Computed values

Within r²SCAN, Cr4Fe5 in I4/mmm, #139 is found to have a formation energy of 0.18 eV atom⁻¹.

Ba7TeSe5 in Cmcm was studied in r2SCAN+rVV10, where its formation energy equals -2.13 eV atom⁻¹.

As measured, In2Te3 (F-43m) has a formation enthalpy of -47 kcal/mol (298 K). In2Te3 in Imm2, #44 was studied in MS2, where its formation energy equals -0.29 eV atom⁻¹.

Within r²SCAN, SmTl in P4/mmm, #123 is found to have a formation energy of -0.50 eV atom⁻¹.

Within r²SCAN, Sm3Co2Ge3 in Cmcm, #63 is found to have a formation energy of -0.68 eV atom⁻¹.

C14 TiCr2 in P63/mmc, #194 was studied in r2SCAN0, where its formation energy equals 0.25 eV atom⁻¹.

CsCl-type SmRh was studied in r²SCAN, where its formation energy equals -0.77 eV atom⁻¹.

Ba2MgAg in R3m, #160 was studied in r2SCAN+rVV10, where its formation energy equals -0.10 eV atom⁻¹.

Within r²SCAN, Sm3Rh2 in R-3, #148 is found to have a formation energy of -0.71 eV atom⁻¹.

V6NiRu5 in Imm2, #44 was studied in r²SCAN, where its formation energy equals -0.27 eV atom⁻¹.

Ag3MnBr2Cl6 in P-1, #2 was studied in r2SCAN+U+rVV10, where its formation energy equals -0.71 eV atom⁻¹.

Within r2SCAN+rVV10, Ba12As5N2 in C2/m, #12 is found to have a formation energy of -1.04 eV atom⁻¹.

Within r²SCAN, Cr2MnAl in F-43m is found to have a formation energy of -0.11 eV atom⁻¹.

A random alloy of NbFe0.25Rh0.75P in Pnma was studied in r²SCAN, where its formation energy equals -0.92 eV atom⁻¹.

K3Sc2NpSe6 in C2/m was studied in r2SCAN+rVV10, where its formation energy equals -1.85 eV atom⁻¹.

half-Heusler YPtSb was studied in revTPSS, where its formation energy equals -1.18 eV atom⁻¹.